{"formula": "MoPdTi4", "sg": "P4/mmm", "xc": "HSE06", "remark": "doubtful: it includes the strain energy of another functional's geometry", "formation energy per atom [eV atom⁻¹]": -0.22}
{"formula": "Co4Ge4LuY", "sg": "Cmmm", "xc": "r2SCAN", "formation energy per atom [eV atom⁻¹]": -0.54}
{"formula": "InGaPSb", "sg": "Cc", "xc": "r2SCAN", "formation energy per atom [eV atom⁻¹]": -0.31}
{"formula": "NbTa", "sg": "P21/m", "xc": "optB86b-vdW", "formation energy per atom [eV atom⁻¹]": -0.01}
{"formula": "AsIr2LaSi", "sg": "I4mm", "xc": "HSE06", "remark": "doubtful: it includes the strain energy of another functional's geometry", "formation energy per atom [eV atom⁻¹]": -1.06}
{"formula": "Mg2NiPd", "sg": "Fm-3m", "xc": "r2SCAN", "formation energy per atom [eV atom⁻¹]": -0.40}
{"formula": "AlAs3In3P", "sg": "P3m1", "xc": "r2SCAN", "formation energy per atom [eV atom⁻¹]": -0.42}
{"formula": "Ge4W3", "sg": "I4/mmm", "xc": "TM", "formation energy per atom [eV atom⁻¹]": -0.10}
{"formula": "BaCuLaSe3", "sg": "Cmcm", "xc": "PBEsol", "formation energy per atom [eV atom⁻¹]": -1.62}
{"formula": "Au2InNi", "sg": "I-4m2", "xc": "PBEsol", "formation energy per atom [eV atom⁻¹]": -0.08}
{"formula": "C3Nb2Ta4", "sg": "P31m", "xc": "r2SCAN+SOC", "formation energy per atom [eV atom⁻¹]": -0.70}
{"formula": "Rb2S2ScSe2Y", "sg": "P2/m", "xc": "r2SCAN", "formation energy per atom [eV atom⁻¹]": -2.02}
{"formula": "Al2MoRh3", "sg": "P4/mmm", "xc": "r2SCAN", "formation energy per atom [eV atom⁻¹]": -0.81}
{"formula": "Al3As5In3P", "sg": "P3m1", "xc": "LDA", "formation energy per atom [eV atom⁻¹]": -0.32}
{"formula": "IrPd3Sc4", "sg": "P4/mmm", "xc": "r2SCAN", "formation energy per atom [eV atom⁻¹]": -0.99}
{"formula": "Ge3Mo8Si", "sg": "P422", "xc": "r2SCAN+SOC", "formation energy per atom [eV atom⁻¹]": -0.04}